Computed values

According to DFT (r2SCAN), a Zn atom (neighbours O at 1.91, 1.93, 2.09, 2.14 and 2.35 Å; nearest metal In at 2.96 Å; 2.59 Å from the defect) at interstitial H (charge +1; as a hydroxyl; nearest metals Zn at 2.4 Å, Zn at 2.5 Å, Zn at 2.6 Å, In at 2.7 Å and Zn at 2.9 Å) in amorphous InGaZnO4 (remark: such values missed their lab check; a learned potential made the glass; includes a lasting rearrangement of the glass; the sign means little, as η is near 1) has a ⁶⁷Zn quadrupole coupling C_Q (eQV_zz/h) of 15.9 MHz and an EFG asymmetry parameter η of 0.93.